## adsorbate-free Cu(100) surface, ordered monolayer of the thiol C18H38S (R-SH → RS* + ½ H2, R = octadecyl), grafting density 5.26 molecules/nm², 2 per simulation cell
rev-vdW-DF2 results
remark: this kind of calculation missed its lab check; without the metal adatoms that real thiolates bind; such changes were mostly too negative
change in work function on coating: -1.83 eV